According to PBEsol, the band of the Si-Si stretch of Si bonded to C, two Cl and Si (mixed with the symmetric Si-Cl stretch of Cl bonded to Si; motion of the slab's own bonds; one mode per cell) at the reacting site after the step Si-H* + Si(nPr)Cl3 → Si-Si(nPr)Cl2* + HCl on Si(100)-(2×1), with one H on each dimer atom (1.2 nm² cell) (remark: not checked against measurements; the product may have lower forms) has an infrared intensity (per cell, field normal to the surface) of 0.3 km/mol.
According to r2SCAN on rescaled PBEsol geometries, a freestanding 2.26-nm-thick (111)-oriented thin film of cubic Pt [Fm-3m, no. 225] (10 ML, T = 300 K, I ∥ [10-1]) (remark: not checked against measurements) has a ballistic conductance per width of 53.7 G₀/nm, a ballistic conductance per cross-sectional area of 1.83 ×10¹⁵ S/m², a ratio to the bulk's ballistic conductance per area of 0.899 and a ratio to the bulk's conductivity (at the same constant relaxation time) of 0.730.